Calculated properties

formula	case	functional	remark	non-dissociative adsorption energy (negative if bound) [eV]
methylated a-SiO₂ (SiOCH model) with 2.8 Si-CH₃ and 1.4 OH per nm²	bis(ethylcyclopentadienyl)ruthenium adsorbed on a full inhibitor layer of (dimethylamino)dimethyl(3,3,3-trifluoropropyl)silane (bound by SiMe2(C2H4CF3)(NMe2) + H* → SiC5H10F3* + C2H7N; 0.7 per nm²), 1.45 nm² supercell	rev-vdW-DF2//r²SCAN+rVV10	not checked against measurements; one patch of a glass that a learned potential made; the slab may have a lower form	-0.67